reaction Al(CH3CH(CH2)CH3)3Cl* + Cu* → Al(CH3CH(CH2)CH3)2Cl* + Cu(CH3CH(CH2)CH3)* on Al/Cu-terminated θ-CuAl2(101); harmonic transition-state theory on rev-vdW-DF2 (remark: this method missed its lab check on barriers; only an estimate, as no saddle converged); log₁₀(k$_{1}$/s⁻¹), forward step, per site with θ = 1 for each adsorbed reactant, T = 200 °C 7.3; log₁₀(k$_{1}$/s⁻¹), forward step, per site with θ = 1 for each adsorbed reactant, T = 300 °C 8.3; log₁₀(k$_{1}$/s⁻¹), forward step, per site with θ = 1 for each adsorbed reactant, T = 400 °C 9.1
NbC (space group Fm-3m), Mn migration by the interstitial mechanism; PBEsol on r2SCAN geometries (remark: not checked against measurements; the ideal crystal is unstable in this method); E$_{m}$ (3D) 1.62 eV; transition-state solution energy of Mn, highest saddle, vs. elemental bulk Mn 6.47 eV
amorphous In-Ga-Zn-O (In:Ga:Zn = 2:3:1), hydroxyl's O at an O vacancy holding two H (charge +2); LAK ΔSCF on r2SCAN geometries (remark: a learned potential made the glass; without the cell's charged background, about 0.2 eV higher per unit of positive charge; some sites include a lasting rearrangement of the glass); mean O 1s core-level binding-energy shift over 8 sites (relative to the O mean in the defect-free film) 1.67 eV; O 1s core-level binding energy shift relative to the O average in the defect-free film (minimum over 8 sites) 1.45 eV; E$_{b}$(O 1s, highest of 8 sites) − E$_{b}$(O 1s, defect-free film mean) 2.48 eV
α-cristobalite SiO$_{2}$(101) slab with single (Q3) silanols at a coverage of 4.9 nm⁻², C atom (in C2H6NSb; bonded to 3 H and N; one of 2 alike) of the adsorbed product of the step O-Sb(NMe2)2* + H → O-Sb(NMe2)* + HNMe2 (earlier: Sb(NMe2)3 binds at O-H and loses NMe2 as HNMe2), coverage 0.61 × 10¹⁴ cm⁻²; HSE06 ΔSCF on r2SCAN+rVV10 geometries (remark: not checked against measurements; the product may have lower forms; less sure, as electrons probably drifted into a level that the hole pulls down); core-level C 1s binding-energy shift (relative to C bonded to 3 H and N in gaseous Sb(NMe2)3) -0.04 eV
the reaction MoI4* + H* → MoI3* + HI* on Si-terminated Mo3Si(110) precovered with 14.8 H per nm², 1.35 nm² cell; rev-vdW-DF2 (remark: this method missed its lab check on clean surfaces' barriers; the barrier may be far too high, as the path may not begin at the reactant's lowest pose; the layer rearranges into a higher form than its reference, and a lower one may exist; only an estimate, as no saddle converged); transition-state energy relative to that on the clean surface, both referenced to the gas phase 1.67 eV
a-GaZnO (Ga:Zn = 2:1), Ga atom (bonded to 4 O; 2.23 Å from the defect) at interstitial H (charge -1; as a hydroxyl; nearest metals Ga at 2.2 Å, Ga at 2.2 Å, Zn at 2.4 Å, Ga at 2.9 Å and Ga at 3.1 Å); HSE06 on r2SCAN geometries (remark: such values missed their lab check; a learned potential made the glass; metals trap two of the electrons); ⁷¹Ga NMR quadrupolar coupling parameter C_Q 16.0 MHz
HfSiO4 (space group I41/amd), Y on Hf's site next to interstitial H, charge -1, spin 1/2, about C1 symmetry, nucleus: Hf with 8 O at 2.09 to 2.33 Å, 4.07 Å from the atom with the most spin; HSE06 hybrid DFT (remark: this charge is never the stable one); integrated spin magnetization in the atom's Voronoi volume 0.010 electrons; s contribution to the site's PAW-sphere spin magnetisation 0.001 electrons; p contribution to the site's PAW-sphere spin magnetisation 0.001 electrons; integrated d spin density inside the atomic PAW sphere 0.010 electrons
Ge(110) capped by a monolayer of F, one on each topmost Ge, etch step (*Ge)(*GeF)GeF2 + Cl(g) → (*Ge)GeClF2 + *GeF• (Cl• breaking the Ge-Ge chain bond; once the site has reacted with 1 F2), in-plane supercell area: 1.36 nm2; RPBE//r2SCAN+rVV10 (remark: not checked against measurements; without the halogen atom's spin-orbit coupling); reaction energy relative to the separated reactants -1.31 eV
gas-phase dissociation Sc(OH)(OiPr)2 → Sc(OiPr)2 + OH; r2SCAN-D4//ωB97X-D3(BJ) (remark: not checked against measurements); BDE(0 K) 5.25 eV
initially bare W(110) after adding 14.2 F per nm², one impact of a neutral 25 eV Ar atom, incident along the normal, on a line that passes 1.68 Å from F 1.6 Å above the top and 1.37 Å from F 1.3 Å above the top, slab at 0 K; r2SCAN molecular dynamics (remark: not checked against measurements; one trajectory, not a mean); final translational energy E$_{f}$ of scattered Ar 5.25 eV; E$_{out}$/E$_{in}$ for reflected Ar 21.0 %; Ar reflection angle (from the surface normal) 12 °; change in flight direction of the Ar projectile on reflection 168 °
Cl on O's site in amorphous In-Ga-Zn oxide (In:Ga:Zn = 1:3:2); DD-PBE0 (remark: a learned potential made the glass; not checked against measurements); standard deviation over sites of the Fermi level, counted upwards from the conduction band minimum, at which the ion takes two electrons and parts into a neutral O vacancy and a distant ion (charge +1) 0.27 eV
hydroxylated m-HfO$_{2}$(-111) with terminal and bridging OH coverages of 2.3 and 2.3 nm⁻², C atom (in C2CoNO3; bonded to O and Co; one of 2 alike) of the adsorbed product of the step Co(CO)3(NO) → Co(CO)2(NO)* + CO, coverage 0.76 × 10¹⁴ cm⁻²; r2SCAN+rVV10 (remark: the product may have lower forms); d(C–O) 1.15 Å; d(C–Co) 1.78 Å; z − z(top heavy atom of the adsorbate-free surface) 1.2 Å
the aqueous cleavage of the Si-Si bond of SiH2(NH2)-SiH3 (a cluster model of silicon-rich nitride) by HF, 3 further explicit waters, etchant at 1 mol/L, associative path; DLPNO-CCSD(T)/CBS//B3LYP-D4 plus ωB97M-V/SMD solvation (remark: this method missed its lab check; in ωB97M-V/SMD it lies below a neighboring minimum, so is no barrier from that side; a structure keeps a stray imaginary mode); free energy of the second transition state (formation of the Si–O bond) relative to the isolated reactants at 25 °C 6.3 kJ/mol
AlAs(110), otherwise clean, reaction H* + H* → H2(g) (recombinative desorption) at two bonded surface atoms (Al-H and As-H), computational cell spanning 1.36 nm^2; rev-vdW-DF2//r2SCAN+rVV10 (remark: r2SCAN+rVV10 missed its lab check on barriers; a higher saddle may lie on the way); energy barrier 1.11 eV; E(TS) − E(adsorbed products) 1.05 eV
the reaction IrO(cod)* → Ir(cod)* + O* on Ir(100), cod: 1,5-cyclooctadiene; harmonic transition-state theory on RPBE//rev-vdW-DF2; log10 k$_{fwd}$ (s⁻¹) at 200 °C 9.4; log10 k$_{fwd}$ (s⁻¹) at 300 °C 10.1; log10 k$_{fwd}$ (s⁻¹) at 400 °C 10.6; log10 of the reverse rate constant in s⁻¹ at 300 °C, per site at unit coverages 4.6
amorphous In-Ga-Zn-O (In:Ga:Zn = 5:1:6), Zn atom (bonded to 4 O; 3.15 Å from the defect) at an O vacancy holding one H (charge -1; as H on metal; the missing O was bonded to 2 In and 2 Zn; nearest metals Zn at 1.8 Å, In at 1.9 Å, In at 1.9 Å, Zn at 2.5 Å and Zn at 3.1 Å); LAK on r2SCAN geometries (remark: such values missed their lab check; a learned potential made the glass; the structure isn't a minimum in HSE06; metals trap two of the electrons, and in HSE06 such forms are almost never as stable as charge +1); C_Q(⁶⁷Zn) -16.8 MHz
thermal ALD of TaN on N-terminated ε-TaN(10-11) from Ta(CH3)3Cl2, then N2H4, doses: 10 Pa for 2 s then 100 Pa for 10 s, with 5 s purges; a mean-field microkinetic model on optB88-vdW//rev-vdW-DF2 (worse than guessing on published processes) (remark: this model missed its lab check; the model lacks some of a nitride's states, so a lack of growth may be false; growth from the precursor alone may be false; the model has no sink for the precursor's carbon, so any that stays limits growth; no growth of TaN, with solid C favoured; that may be false, as this functional puts deposition too far uphill); net growth per cycle (GPC) of N at 100 °C 0.00 atoms/nm²; net growth per cycle (GPC) of Ta at 100 °C 0.00 atoms/nm²; net growth per cycle (GPC) of N at 200 °C 0.00 atoms/nm²; net growth per cycle (GPC) of Ta at 200 °C 0.00 atoms/nm²; net growth per cycle (GPC) of N at 300 °C 0.20 atoms/nm²; net growth per cycle (GPC) of Ta at 300 °C 0.12 atoms/nm²
amorphous Hf2Si2O5N2, reaction Si-N + H2 → Si-H + H-N of one molecule with one Si-N bond, at one 1.74 Å bond picked as typical, with the attacked Si bonded to 1 O and 3 N, and the leaving N to 2 Si and 1 Hf at angles of 91° and 138° to the bond, at the transition state; r2SCAN+rVV10 (remark: a learned potential made the glass; other bonds change too; the attacked bond doesn't fully break); net Bader charge of the silicon atom under attack 3.10 e; net atomic charge of the leaving N from Bader analysis -1.90 e; atoms-in-molecules (AIM) net charge of the molecule's attacking hydrogen -0.46 e; Bader charge q(H) of the transferred atom 0.25 e
cubic AlRh (space group Pm-3m, #221), bound S–vacancy pair, with the vacancy on the Rh site,, sulfur with 8 Al and 5 Rh in its coordination shell; r2SCAN meta-GGA (remark: not checked against measurements; the small cell strains the interstitial, raising its energy); E$_{b}$ of interstitial S to the vacancy (no ZPE, E$_{b}$ > 0 for attraction) 3.63 eV; vacancy trapping energy of interstitial sulfur with zero-point correction (positive when trapping is favorable) 3.67 eV
reaction Ru(dmbd)(CO)3* → Ru(CO)3* + dmbd* on Al-terminated RuAl(100) precovered with 22.3 Ru per nm², 1.61 nm² cell, dmbd: 2,3-dimethylbutadiene; rev-vdW-DF2 (remark: this method missed its lab check on clean surfaces' barriers; the surface itself rearranges; the layer rearranges into a higher form than its reference, and a lower one may exist; the search may have missed a lower arrangement of the layer; no saddle was found on the path); apparent activation energy along the proposed path, relative to the reactant in the gas phase -5.29 eV
cleavage of the ring–SiH$_{2}$ bond in cyclo[CH(SiH$_{2}$)CHCHCHCH]*, giving (Cp)* and SiH$_{2}$*, on the (110) face of the tetragonal phase of MoSi$_{2}$ terminated by Mo/Si; RPBE//rev-vdW-DF2; forward barrier E$_{a}$,fwd, referenced to the adsorbed reactant 0.58 eV
cubic La$_{2}$O$_{3}$, Ti$_{i}$ center, optimal growth conditions for doping, Ti at -0.03 eV on a chemical-potential scale where the pure element is 0; r2SCAN with HSE06 band edges (remark: a lower state may be missing; not checked against measurements); formation energy (charge +3, Fermi level at VBM) -8.85 eV; formation energy (charge +2, Fermi level at VBM) -5.46 eV; formation energy (charge +1, Fermi level at VBM) -1.70 eV; formation energy (charge 0, Fermi level at VBM) 2.67 eV
interstitial Be atom in amorphous hydrogenated silicon nitride, a-SiN:H, containing 20 at.% H, defect charge 0, energetically preferred site of each cell, arithmetic mean over cells; r2SCAN meta-GGA (remark: this method missed its lab check; the glass is a bond-switching model; the guest binds to a flaw of the glass in some cells); shortest Be–X distance (X = any atom) 1.57 Å
cubic Ag (space group Fm-3m, #225), Be dissolved; optB86b-vdW on r2SCAN geometries (remark: the same calculation in r2SCAN missed its lab check on differences between solutes); equilibrium activation enthalpy of vacancy-assisted diffusion, with its most stable site as the zero of energy 1.23 eV
gas-phase adduct of TaCl$_{5}$ with CH$_{3}$SH preceding protonolysis to Ta(CH$_{3}$S)Cl$_{4}$ and HCl, S = 0; PBE0-D3(BJ)//ωB97X-D3(BJ) (remark: not checked against measurements); relative enthalpy at 298 K (vs. separated reactants) -74.8 kJ/mol
otherwise clean Si(001)-(2×1) surface, band of the Si-H stretch of SiH bonded to Ge and two Si (one mode per cell) at the reacting site after the step SiH2* → SiH* + H* (bridging neighbouring atoms of two dimers in one row (Ge and Ge)), slab model with a cell area of 2.4 nm²; rev-vdW-DF2 (remark: the product may have lower forms); mean bond length ⟨r⟩ of the stretching bonds 1.506 Å
5-layer stack of InSe in AbbA BccB AbbA BccB CaaC stacking, stacking listed bottom to top, anions in uppercase; DFT-LDA (remark: not checked against measurements); lattice constant set equal to that of the freestanding monolayer 3.951 Å; change in electrostatic potential from the bottom vacuum to the top vacuum -21.9 mV; out-of-plane 2D polarization (positive upward) -0.194 pC/m
α-Al2O3 (space group R-3c), Ca on Al's site next to Si on Al's site, charge +2, spin 1, about C1 symmetry, nucleus: O with 4 Al at 1.87 to 2.20 Å and 1 O at 2.15 Å, with the most spin; PBEsol on HSE06 geometries; Fermi contact hyperfine coupling a$_{iso}$ of ¹⁷O -16.3 MHz; anisotropic part b of the ¹⁷O hyperfine interaction (A∥ = a$_{iso}$ + 2b) -34.1 MHz; nuclear quadrupole coupling constant of ¹⁷O -6.65 MHz; integrated spin magnetization in the atom's Voronoi volume 0.425 electrons
BiSbTe3 (space group P2/m), Pt on Sb's site, an ordered alloy; r2SCAN+rVV10 with HSE06 band edges (remark: an unsure finite-size correction; this method missed its lab check on levels); zero-phonon line for hole capture in charge state -1 0.34 eV
I-doped wurtzite CdS (P6₃mc) with I on 1.39% of the S sites (2.8×10²⁰ cm⁻³), ordered neutral dopants, r2SCAN+rVV10 lattice parameters of the pristine host, spin-orbit coupling neglected; TASK on r2SCAN geometries (remark: not checked against measurements); Fermi level relative to the conduction band minimum of the undoped host at the same electron concentration with a jellium background 0.574 eV
Si monovacancy near the interface between Si$_{2}$N$_{2}$O and Si(001), 2.3 Å on the Si side of interface 1, site bonded to 4 Si atoms; r2SCAN meta-GGA (remark: one site in one model; shallow levels aren't counted; a nearby site is lower; a lower state of another sort isn't counted; includes a wider rearrangement of the stack); stable charge state q for E$_{F}$ = E$_{V}$ (Si) 1 e; stable charge q with the Fermi energy at the bottom of the Si conduction band 0.00 e
gas-phase adduct of Si(OCH$_{3}$)$_{4}$ with HCOOH preceding protonolysis to Si(OCH$_{3}$)$_{3}$(OCHO) and CH$_{3}$OH, S = 0; PBE0-D3(BJ)//ωB97X-D3(BJ) (remark: not checked against measurements); relative enthalpy at 298 K (vs. separated reactants) -37.2 kJ/mol